DFT results

La2YRh9 [R-3m] by r²SCAN → free-carrier plasma energy without interband screening 3.73 eV, lowest of the three principal unscreened plasma energies 3.13 eV, lowest plasmon excitation energy 10.28 eV, quasi-static Q_LSPR (−ε1/ε2) at 633 nm 0.28, solar absorptance at zero transmittance 35 %, daylight transmission at 10 nm thickness 18 %
Tl2CeYS4 [P2/m] by r²SCAN+rVV10 → minimum Y–S interatomic distance 2.75 Å, minimum Ce–S interatomic distance 2.84 Å, minimum Tl–S interatomic distance 3.19 Å
LaPdSb [P63mc] by r²SCAN+rVV10 → electronic DOS at the Fermi energy 0.13 per eV per atom
LaTi2Ni2 [I4/mmm] by r²SCAN → R at λ = 450 nm 50 %, R at λ = 550 nm 52 %, R at λ = 633 nm 56 %, R at λ = 650 nm 56 %
K4Er(P3O9)2Cl·3H2O [P63/m] by r²SCAN shifted to the HSE06 gap → long-wavelength index of refraction 1.56, electronic part of the relative permittivity (εel) 2.44, RI at 589 nm 1.57, long-wavelength Δn 0.031, birefringence at 589 nm 0.032, Vd 75
La2Pd2Au [P4/mbm] by r²SCAN → abs(CQ) for Pd 182 MHz, highest ν_NQR(Pd) 52.8 MHz
BaMg2IrIn [P4/mmm] by r²SCAN → net magnetization 0.04 μB/atom
CrMn6SnN2 [P4/mmm] by r²SCAN → absorption cross section per unit volume of a small sphere in water from 400 to 700 nm 17 μm²/μm³, absorption cross section per unit volume of a small sphere in water from 700 to 1350 nm 6.1 μm²/μm³
Y3Mg3Ag2Au [P-62m] by r²SCAN → ΔHf -0.43 eV/atom
FeV3O8 [Cm] by r²SCAN+U → effective mass of electrons along the crystallographic b axis 24 m0, conduction-band effective mass at 13° from [101] 30 m0
Li4FeNbPo2O12 [P1] by r²SCAN → minimum Fe–O interatomic distance 1.92 Å, minimum Li–O interatomic distance 1.92 Å, minimum Nb–O interatomic distance 1.92 Å, minimum Po–O interatomic distance 2.02 Å
Tc2Br8F [P-1] by HSE → calculated energy band gap 0.09 eV
TiF3 [Cmmm] by r²SCAN+U → average Ti Bader charge 2.26 e, average F Bader charge -0.75 e
Ni2RuIrAl4 [R-3m], Mössbauer hyperfine parameters of 99Ru by r²SCAN → Ru IS vs. Ru metal -0.28 mm/s, quadrupolar coupling constant at the Ru nucleus -0.11 mm/s, Vzz(Ru) -1.37 ×10²¹ V/m², η of the EFG at Ru 0.00
CaZnNp2O8 [Cmmm] by r²SCAN → effective hole mass parallel to a 20 m0, effective mass of holes in the c direction 46 m0, b-axis hole effective mass 47 m0
CaLaNi2In4 [Amm2] by r²SCAN → number of 5d electrons per lanthanum atom in filled states 2.3, centroid of the occupied La 5d PDOS (EF = 0) -2.35 eV, number of 4f electrons per lanthanum atom in filled states 0.2, centroid of the occupied La 4f PDOS (EF = 0) -1.50 eV, number of 3d electrons per nickel atom in filled states 8.9, centroid of the occupied Ni 3d PDOS (EF = 0) -1.66 eV
LiHg3 [P63/mmc] by r²SCAN → orbital-resolved DOS at EF for Hg 5d (eV⁻¹ per Hg atom) 0.008
HfMnFe4 [F-43m] by r²SCAN → V/N 13.4 Å^3/atom
C2H7CeO8S [P-1] by r²SCAN+rVV10 → saturation magnetic polarisation Js 0.064 T
V6PdSn [Pm-3] by r²SCAN → number of 5p electrons per tin atom in filled states 3.2, centroid of the occupied Sn 5p PDOS (EF = 0) -3.69 eV
RbTmSnBr6 [P312] by r²SCAN+rVV10 → minimum Tm–Br interatomic distance 2.76 Å, minimum Sn–Br interatomic distance 2.96 Å, minimum Rb–Br interatomic distance 3.37 Å
Ca3Ni3Ge [Cmcm] by r²SCAN → Vzz(Ge) 7.64 ×10²¹ V/m², η of the EFG at Ge 0.52, abs(CQ) for Ge 36.2 MHz, highest ν_NQR(Ge) 5.90 MHz
PdSnTe [P213] by r²SCAN → bulk modulus 86 GPa
Sr3Cu2Zn4 [P-6m2] by r²SCAN → Cu–Cu nearest-neighbor distance 2.52 Å, minimum Cu–Zn interatomic distance 2.52 Å, Zn–Zn nearest-neighbor distance 2.52 Å, minimum Sr–Cu interatomic distance 3.24 Å, minimum Sr–Zn interatomic distance 3.32 Å
C18H14O2 [P-1] by r²SCAN+rVV10 → calculated energy band gap 2.16 eV
Sc6IrCu2 [Immm] by r²SCAN → average Bader volume of Sc 13.9 Å3, average Bader volume of Ir 38.3 Å3, average Bader volume of Cu 24.1 Å3
K2IrBr4F2 [C2/m] by r²SCAN+rVV10 → density of states effective mass for electrons 12 m0, Nc at 300 K 1e+21 per cm³, splitting between the lowest CB and the next like-spin CB 1.47 eV, mh 3.3 m0, valence band DOS mass 2.8 m0, effective density of states at the valence band edge at 300 K 1.2e+20 per cm³
CaAuF5 [P-1] by r²SCAN shifted to the HSE06 gap → long-wavelength index of refraction 1.54, electronic part of the relative permittivity (εel) 2.37, RI at 589 nm 1.56, long-wavelength Δn 0.185, birefringence at 589 nm 0.201, Vd 45
Ti4Co2Ge5 [Ibam] by r²SCAN → minimum Co–Ge interatomic distance 2.41 Å, minimum Ti–Ge interatomic distance 2.51 Å, Ge–Ge nearest-neighbor distance 2.55 Å
TiRhPdIn [I-4m2] by r²SCAN → absorption cross section per unit volume of a small sphere in water from 400 to 700 nm 9.9 μm²/μm³, absorption cross section per unit volume of a small sphere in water from 700 to 1350 nm 4.2 μm²/μm³
Y2PdGe2 [C2/m] by r²SCAN → net magnetization 0.11 μB/atom
C3H11NO7P2Zn [P-1] by r²SCAN+rVV10 → abs(CQ) for Zn 8.57 MHz, highest ν_NQR(Zn) 2.28 MHz